Task: estimate the PBEsol result for Ir cluster with 6 atoms on Ir(111) (lowest form found, unreacted with the surface) (remark: the same calculation in r2SCAN+rVV10 missed its lab check).
Answer: energy released per atom when isolated adatoms aggregate into the cluster (positive if exothermic) 1.09 eV, energy required to detach a single atom from the cluster onto the bare surface as an isolated adatom 1.79 eV, ΔE per atom relative to bulk metal 1.15 eV, cluster binding energy per atom with respect to atoms in vacuum (> 0 if bound) 7.23 eV and ΔE of fission into supported clusters of size 3 and 3 2.40 eV

Task: estimate the ωB97M-V//ωB97X-D3(BJ) result for gaseous Al(OEt)2 (name: diethoxoaluminium) (remark: not checked against measurements).
Answer: IP_vert 7.82 eV, adiabatic ionisation potential (AIP) for forming the rearranged cation 6.50 eV, vertical electron affinity 1.15 eV, adiabatic electron affinity (EA_a) 1.64 eV and negative-ion vertical detachment energy 2.01 eV

Q: What does r²SCAN on r²SCAN+rVV10 geometries give for a Mo atom (in F5Mo; bonded to 5 F, and to C of the surface) of reacted MoF6 (split into CH3F5Mo (with CH3 from the slab, with no bond to the surface) and F (on Si)) on amorphous SiO2 with 2.1 OSiMe3 and 2.1 OH per nm² (coverage 0.69 per nm²) (remark: one small patch, and a learned potential made the glass; the surface is metastable, as it has a lower form; other products may be lower; less sure, as electrons probably drifted into a level that the hole pulls down)?
A: The Bader charge on Mo in the core-hole state, including the charge of the hole is 2.51 e and the adsorbate's uptake of Bader electrons in response to core ionisation (overstates the charge transfer) is 0.76.

Q: What does rev-vdW-DF2 give for coherently strained Ir on Os(0001) (remark: the same calculation in r2SCAN+rVV10 missed its lab check on wetting)?
A: The layer 1 addition energy per atom, relative to the equilibrium bulk metal (negative: wets) is -0.34 eV, the energy change per atom on transferring metal from its unstrained bulk to monolayer 2 is 0.06 eV, the energy change per atom on transferring metal from its unstrained bulk to monolayer 3 is 0.06 eV, the formation energy of the first monolayer per unit area, from the bulk metal and the bare substrate is -0.83 J m⁻², the E$_{b}$(1 ML) = (E$_{slab}$ + N E$_{atom}$ − E$_{ML}$/slab)/N is 8.05 eV and the energy change per atom on swapping the first monolayer with the substrate's outermost layer is 0.48 eV.

Q: What does B3LYP-D4/C-PCM give for the intermediate in the aqueous cleavage of the Ge-Si bond of GeH2(SiH3)-SiH3 (a cluster model of SiGe) by water (helped by F⁻) (3 further explicit waters, etchant at 1 mol/L, direct path with no adduct; at this point: with the bond broken and a new group on the center)?
A: The distance between the central Ge and the leaving Si is 4.282 Å, the Ge–O bond distance (new bond) is 1.839 Å and the angle between the newly formed bond and the leaving-group bond is 83 deg.

Task: estimate the PBE0-D3(BJ)/SMD//B3LYP-D4 result for the aqueous etch step in which acid hydrolysis with H$_{3}$O⁺ breaks the Si-N bond of SiF$_{2}$-NH in silicon nitride modeled as the ring cluster SiF$_{2}$NH(SiH$_{2}$NH)$_{2}$ (3 further explicit waters, etchant at 1 mol/L, associative path) (remark: this method missed its lab check; ωB97M-V's Si-N barriers are far below those from measured etch rates).
Answer: effective activation Gibbs energy at 25 °C (maximum rise above the lowest preceding minimum, reactants included) 63.9 kJ/mol and log10 of the pseudo-first-order Eyring rate constant per bond in s⁻¹ at 25 °C and 1 mol/L etchant 1.6

Task: estimate the r2SCAN result for oxygen vacancy (V_O) in the vicinity of the Al$_{2}$O$_{3}$/Ge(001) interface (3.4 Å into the amorphous Al2O3 from interface 2, the lower (001) face of Ge against Al2O3, at a site bonded to 3 Al) (remark: one site in one model; one charge is only metastable; a nearby site is lower; a lower state of another sort isn't counted; includes a wider rearrangement of the stack; not converged with the cell's size; the same calculation in HSE06 missed its lab check).
Answer: energy of the +1/0 charge transition level above the valence-band maximum of germanium 0.66 eV

Task: estimate the PBEsol on HSE06 geometries result for the mean line of the regular Si atoms inside the Si0.75Ge0.25 in a stack of SiO$_{2}$/Si$_{0.75}$Ge$_{0.25}$(001) stack (unstrained substrate) (remark: one small model of the interface; the alloy is an ordered stand-in; the frozen core made Si's shifts 12% too large in test molecules).
Answer: σ(ΔE$_{B}$) over atoms for Si 2p (initial state) 0.07 eV

Task: estimate the HISS result for F on O's site in amorphous In-Ga oxide (In:Ga = 2:1) (at an O site originally bonded to Ga at 1.84 Å, In at 2.11 Å, In at 2.20 Å) (remark: a learned potential made the glass; not checked against measurements; one site in one model).
Answer: (+1/-1) thermodynamic transition level below the conduction band edge -0.68 eV

Task: estimate the HSE06 (partly with r²SCAN force constants) + T-matrix and Boltzmann transport result for carbon at an interstitial site in corundum (Al$_{2}$O$_{3}$) (charge +4, no free-carrier scattering, 1e20 defects/cm³, averaged over directions) (remark: the same calculation in r2SCAN missed its lab check on dopants that give free carriers; the defect's scattering is probably a little low).
Answer: lattice thermal conductivity κ$_{L}$ at 300 K with the defect modeled as a massless force-constant perturbation 27.8 W/m·K

Task: estimate the RPBE//rev-vdW-DF2 result for AlBr3 in P21/c (remark: not checked against measurements).
Answer: harmonic-phonon reaction enthalpy for formation from solid Al and Br$_{2}$ gas (298 K, 1 bar) -1.093 eV/atom

Task: estimate the LAK on r²SCAN geometries result for an O atom (bonded to 1 Ga and 2 Zn at 1.83 to 1.96 Å) in amorphous oxide with a metal composition of In:Ga:Zn = 4:2:3 (defect-free, quenched sample 5) (remark: such values missed their lab check; a learned potential made the glass).
Answer: C_Q (e²qQ/h) of ¹⁷O 4.80 MHz

Task: estimate the r²SCAN on r²SCAN+rVV10 geometries result for a surface Ru atom (bonded to 9 Ru, and to Ta of the adsorbate; level with the adsorbate-free surface's top heavy atom) beside intact adsorbed TaF5 on pristine ruthenium (0001) substrate (coverage 0.99 per nm²).
Answer: ground-state q$_{Bader}$(Ru) -0.33 e and Bader charge on Ru in the core-hole state, including the charge of the hole -0.58 e

Task: estimate the r²SCAN ΔSCF result for an O atom (of a hydroxyl; neighbours In at 2.12 Å (which has 6 O), In at 2.12 Å (6 O); H at 0.963 Å; 0.96 Å from the defect) at an O vacancy holding two H (charge +2; as one H on metal and a hydroxyl; the missing O was bonded to 2 Ga and 1 Zn; nearest metals Ga at 1.8 Å, Ga at 1.9 Å, Zn at 2.5 Å, Zn at 3.9 Å and Ga at 3.9 Å) in amorphous InGaZnO4 (remark: a learned potential made the glass; without the cell's charged background, about 0.2 eV higher per unit of positive charge).
Answer: ΔBE(O 1s) relative to the O mean in the defect-free film 0.73 eV

Q: What does r²SCAN on r²SCAN+rVV10 geometries give for a surface Al atom (bonded to 3 N, and to F of the adsorbate; 1.9 Å below the adsorbate-free surface's top heavy atom) beside reacted XeF2 (split into Xe (with no bond to the surface), F (with no bond to the surface) and F (on Al)) on NH$_{2}$-terminated AlN(0001) with NH$_{3}$ replacing NH$_{2}$ on one in four of the top Al atoms (coverage 1.00 per nm²) (remark: the slab has an unscreened polarization field; other products may be lower)?
A: The ground-state q$_{Bader}$(Al) is 2.43 e and the Bader charge on Al in the core-hole state, including the charge of the hole is 2.78 e.

Task: estimate the r²SCAN+rVV10 with spin–orbit coupling result for S-site C in free-standing GaS single layer (remark: such values missed their lab check).
Answer: (+2/+1) thermodynamic transition level above the valence band edge -0.60 eV, (+2/+1) thermodynamic transition level below the conduction band edge 3.41 eV, ε(+2/+1) vs. vacuum -7.09 eV, (+1/0) thermodynamic transition level above the valence band edge -0.06 eV, (+1/0) thermodynamic transition level below the conduction band edge 2.86 eV and ε(+1/0) vs. vacuum -6.55 eV

Task: estimate the PBEsol on HSE06 geometries result for gold at an interstitial site in Si-I (charge 0, spin 1/2, about Td symmetry, nucleus: Si with 4 Si at 2.35 to 2.44 Å and 1 Au at 2.77 Å, 2.77 Å from the atom with the most spin, mean of 6 alike) (remark: this charge is never the stable one; probably depends on the cell's size; the isotropic part lacks core polarization).
Answer: ²⁹Si Fermi contact term -22.0 MHz and anisotropic ²⁹Si hyperfine constant b (A∥ = a + 2b) 0.21 MHz

Task: estimate the ωB97X-D3(BJ) result for the gas-phase oxidative addition of NH$_{3}$ to Ni(CO)$_{3}$ to form NiH(NH$_{2}$)(CO)$_{3}$ (remark: a species has a lower, rearranged form).
Answer: Hirshfeld charge on Ni in the product 0.02 e

Q: What does ωB97M-V//ωB97X-D3(BJ) give for gaseous PtF6 (remark: the singlet is spin-contaminated, so the true gap may be twice this; strong spin-orbit coupling is left out)?
A: The singlet–triplet splitting E(S) − E(T) is 18.5 kJ/mol.

Task: estimate the r²SCAN+rVV10 result for a 2-atom antimony nucleus on the surface of monolayer MoS$_{2}$ (lowest form found, unreacted with the surface) (remark: this method missed its lab check).
Answer: energy released per atom when isolated adatoms aggregate into the cluster (positive if exothermic) 1.31 eV, energy required to detach a single atom from the cluster onto the bare surface as an isolated adatom 2.62 eV and cluster binding energy per atom with respect to atoms in vacuum (> 0 if bound) 1.59 eV

Q: What does DD-PBE0 on HSE06 geometries give for nitrogen substituting for carbon complexed with a silicon vacancy in beta-SiC (3C polytype, charge 0, spin 3/2, about C3v symmetry, nucleus: Si with 4 C at 1.88 to 1.89 Å, 4.6 Å from the atom with the most spin, mean of 3 alike) (remark: a state with opposed spins is lower; not HSE06's ground state; the isotropic part lacks core polarization)?
A: The ²⁹Si Fermi contact term is -2.09 MHz and the anisotropic ²⁹Si hyperfine constant b (A∥ = a + 2b) is -0.48 MHz.

Task: estimate the r²SCAN+rVV10 result for t-phase ZrO$_{2}$ (P42/nmc) with 3.12% Ba (cation-site basis) and 1.56% compensating O vacancies (O-site basis) (clamped to the polar phase's (001) plane at -3% biaxial strain, in its own lowest orientation, one quasi-random Zr31BaO63 cell).
Answer: mean atomic charge of Ba from Bader analysis 1.52 e, mean atomic charge of Zr from Bader analysis 2.69 e and mean atomic charge of O from Bader analysis -1.35 e

Task: estimate the ωB97M-V//ωB97X-D3(BJ) result for gaseous B(SiH3)Cl (name: chloro(silyl)boron) (remark: not checked against measurements).
Answer: adiabatic ionisation energy 6.74 eV

Task: estimate the rev-vdW-DF2 with HSE06 band edges result for zirconium substituting for zinc in zinc-blende ZnTe (with the pure elements as reservoirs) (remark: not checked against measurements).
Answer: defect formation energy E^f for a mid-gap Fermi level 1.31 eV and equilibrium charge state for a mid-gap Fermi level 1 e

Q: What does optB88-vdW//rev-vdW-DF2 give for SiClN(C(CH$_{3}$)(NCH$_{3}$))(CH$_{3}$) on NiSi$_{2}$(111) with Si termination (remark: the same calculation in rev-vdW-DF2 missed its lab check)?
A: The formation energy relative to CH$_{4}$(g), NH$_{3}$(g), SiH$_{4}$(g), HCl(g) and H$_{2}$(g) is 1.89 eV.

Q: What does ωB97X-D3(BJ) give for the gas-phase ligand exchange WCl5 + SiH3N(CH3)2 → W(N(CH3)2)Cl4 + SiH3Cl?
A: The Δ‡S at 298 K and 1 bar (doublet PES, referenced to separated reactants) is -209.6 J/(mol K) and the zero-point energy of the doublet transition state relative to the separated reactants is 10.9 kJ/mol.

Task: estimate the ωB97M-V//ωB97X-D3(BJ) result for the abstraction reaction WCl$_{6}$ + SiCl$_{3}$ → WCl$_{5}$ + SiCl$_{4}$ in the gas phase (remark: this method missed its lab check on transition metals' reaction enthalpies; strong spin-orbit coupling is left out).
Answer: enthalpy of reaction at 298 K -273.2 kJ/mol, ΔG$_{r}$ at 1 bar and 100 °C -274.2 kJ/mol, ΔG$_{r}$ at 1 bar and 200 °C -274.3 kJ/mol, ΔG$_{r}$ at 1 bar and 300 °C -274.4 kJ/mol and ΔG$_{r}$ at 1 bar and 400 °C -274.4 kJ/mol

Task: estimate the PBEsol ΔSCF on r²SCAN+rVV10 geometries result for a Cl atom (in ClMoO2; bonded to Mo) of reacted MoO2Cl2 (split into ClMoO2 (on Hf and O) and Cl (on Hf)) on amorphous HfO2 with 6.7 F per nm² (coverage 0.84 per nm²) (remark: its lab check passed, but had no case like this; one small patch, and a learned potential made the glass; the surface is metastable, as it has a lower form; other products may be lower).
Answer: Cl 2p3/2 core-electron binding energy (CEBE) from the adsorbate-free substrate's vacuum level on a scale anchored to one measured line 205.34 eV

Q: What does PBEsol give for vacancy-assisted diffusion of substitutional germanium on nickel sites in B31 NiSi (path: the lowest for long-range travel along one line) (remark: not checked against measurements)?
A: The migration energy ΔE$_{m}$ is 2.32 eV.

Q: What does CCSD(T)//ωB97X-D3(BJ) give for gas-phase dissociative attachment (e + As(SiH$_{3}$)$_{2}$ → SiH$_{3}$ + As(SiH$_{3}$)⁻) (remark: not checked against measurements)?
A: The thermochemical onset at 0 K is 1.02 eV.

Task: estimate the r²SCAN ΔSCF result for the O atom (of those within 4 Å) whose 1s level changes most at an O vacancy holding one H (charge -1; with two electrons trapped on metals) in amorphous oxide with a metal composition of In:Ga:Zn = 4:1:1 (remark: not checked against measurements; a learned potential made the glass; without the cell's charged background, about 0.2 eV higher per unit of positive charge; most sites may ionize in a larger cell; some sites aren't minima in HSE06; some sites include a lasting rearrangement of the glass; most sites are probably less stable than at charge +1).
Answer: O 1s ⟨ΔE$_{b}$⟩ over 10 sites (zero at the mean O binding energy of the film without defects) -0.41 eV, ΔBE(O 1s) relative to the O mean in the defect-free film (min of 10 sites) -0.96 eV and E$_{b}$(O 1s, highest of 10 sites) − E$_{b}$(O 1s, defect-free film mean) 0.13 eV

Q: What does harmonic transition-state theory on r²SCAN+rVV10//rev-vdW-DF2 give for the reaction MoO2(CH3)Cl* + H* → MoO2Cl* + CH4* on Mo(111) (remark: the same calculation in rev-vdW-DF2 missed its lab check on barriers)?
A: The 200 °C forward rate constant per site at unit coverages, log10(k/s⁻¹) is 2.5, the 300 °C forward rate constant per site at unit coverages, log10(k/s⁻¹) is 4.5, the 400 °C forward rate constant per site at unit coverages, log10(k/s⁻¹) is 5.9 and the common logarithm of the rate constant of the back reaction in s⁻¹ per site, at 300 °C and unit coverages is 4.3.